compound; system; theory; remark; Zn 2p core-level binding energy shift relative to the Zn average in the defect-free film [eV]
amorphous InGaZnO4; "Zn atom (with a share of the trapped electrons; neighbours O at 1.97, 2.04 and 2.12 Å; nearest metal Ga at 2.42 Å; 1.68 Å from the defect) at an O vacancy (charge 0; the missing O was bonded to 1 In, 1 Ga and 1 Zn; nearest metals Zn at 1.7 Å, Ga at 1.7 Å, In at 2.5 Å, Ga at 2.6 Å and In at 2.9 Å)"; LAK ΔSCF on r2SCAN geometries; "not checked against measurements; a learned potential made the glass; includes a lasting rearrangement of the glass"; -0.31